First-principles data

Calculations on NaAlTe2 [I4/mcm] (at 1 GPa) with GGA-PBEsol (remark: doubtful) yield an orientationally averaged effective hole mass (harmonic average) of 0.455 m₀.
With GGA-PBE, we obtain for Pb2SSe [Pmmn] (remark: doubtful) an orientationally averaged effective hole mass (harmonic average) of 0.140 m₀.
Calculations on RbYCdN2 [P222] (+1.2% biaxial strain in the (100) plane) with GGA-PBEsol (remark: doubtful: the gap is so narrow that the bands may be inverted) yield an orientationally averaged effective hole mass (harmonic average) of 2.510 m₀.
Calculations on matlockite (PbFCl) with GLLB-SC yield an orientationally averaged effective hole mass (harmonic average) of 0.927 m₀.
Calculations on a two-dimensional (2D) nanosheet of WSSe (+0.8% biaxial strain in its plane) with GGA-PBEsol yield an orientationally averaged effective hole mass (harmonic average) of 2.727 m₀, a strain energy E_s of 1.948 meV/atom and a mean in-plane stress (σ_xx + σ_yy)/2 (negative in compression) of 1.254 N/m.
Calculations on alpha-stannous selenide (+1.2% biaxial strain in the (100) plane) with GGA-PBEsol yield an orientationally averaged effective hole mass (harmonic average) of 0.269 m₀. In the lab, unstrained SnSe (orthorhombic, distorted NaCl, Pnma) shows a hole mass of 0.15 m_e.
With GGA-PBEsol, we obtain for a sheet of ScSbSeTe2 an orientationally averaged effective hole mass (harmonic average) of 0.203 m₀.
Calculations on GaAlSb2 [Cm] with vdW-DF-cx yield an orientationally averaged effective hole mass (harmonic average) of 0.079 m₀.